Computed values

According to optB88-vdW, substitutional Hf on the Ta site (Hf<sub>Ta</sub>) in TiTa<sub>2</sub>Ge<sub>3</sub>Si<sub>3</sub> (C2, No. 5) (25% Hf doping) has a near-Fermi-level density of states (DOS, window half-width ≈ 0.4 eV) of 0.294 states/eV per atom.

According to mBEEF, neutral Sn on the Hf site (Sn<sub>Hf</sub>) (6-fold site) in Hf<sub>3</sub>SnN<sub>2</sub> (hafnium tin nitride) (P6<sub>3</sub>/mmc, No. 194) (supercell of 36 atoms) has a near-Fermi-level density of states (DOS, window half-width ≈ 0.4 eV) of 0.277 states/eV per atom.

According to DFT (PBEsol), the Mg-Pd compound Mg<sub>5</sub>Pd (P31m, No. 157) has a near-Fermi-level density of states (DOS, window half-width ≈ 0.4 eV) of 0.383 states/eV per atom.

At the PBEsol+SOC level, B substituting for C (6-fold site) in UCrC2 (Pnma) (1 in 16) shows a near-Fermi-level density of states (DOS, window half-width ≈ 0.4 eV) of 1.071 states/eV per atom.

According to optB88-vdW, substitutional W on the Nb site (W<sub>Nb</sub>) in Ti-Nb-Mo compound TiNb<sub>2</sub>Mo (Fm-3m, No. 225) (on 1 of 32 sublattice sites) has a near-Fermi-level density of states (DOS, window half-width ≈ 0.4 eV) of 1.353 states/eV per atom.

According to hybrid DFT (HSE06), Ti<sub>3</sub>Sb (titanium antimonide) (I4/mcm, No. 140) has a near-Fermi-level density of states (DOS, window half-width ≈ 0.4 eV) of 0.704 states/eV per atom.

At the DFT (r2SCAN) level, Sn4Ge3C (Cm) shows a near-Fermi-level density of states (DOS, window half-width ≈ 0.4 eV) of 0.109 states/eV per atom.

At the DFT (PBEsol) level, substitutional Hg on the Al site (Hg<sub>Al</sub>) (site 2 of 2) in D022 vanadium trialuminide (on 1 of 27 sublattice sites) shows a near-Fermi-level density of states (DOS, window half-width ≈ 0.4 eV) of 0.344 states/eV per atom.

At the DFT (LDA) level, Ti3GaO (Cmcm) shows a near-Fermi-level density of states (DOS, window half-width ≈ 0.4 eV) of 0.686 states/eV per atom.

At the r2SCAN+SOC level, substitutional Pt on the Ir site (Pt<sub>Ir</sub>) in Ba<sub>2</sub>IrBiN (barium iridium bismuth nitride) (P4/mmm, No. 123) (on 1 of 6 sublattice sites) shows a near-Fermi-level density of states (DOS, window half-width ≈ 0.4 eV) of 0.344 states/eV per atom.

According to r2SCAN+rVV10, substitutional Ge on the Si site (Ge<sub>Si</sub>) in Y<sub>2</sub>Cr<sub>2</sub>CSi<sub>2</sub> (C2/m, No. 12) (on 1 of 8 sublattice sites) has a near-Fermi-level density of states (DOS, window half-width ≈ 0.4 eV) of 0.455 states/eV per atom.

At the DFT (PBEsol) level, substitutional Ir on the Ru site (Ir<sub>Ru</sub>) in Ru-Co-Ni-Al compound RuCoNi<sub>2</sub>Al<sub>4</sub> (P4/mmm, No. 123) (on 1 of 4 sublattice sites) shows a near-Fermi-level density of states (DOS, window half-width ≈ 0.4 eV) of 0.435 states/eV per atom, a DOS spin polarization near E<sub>F</sub> of -3.47 %, a net spin magnetisation per cell of 2.269 μ_B and a maximum local spin moment of 0.485 μ_B.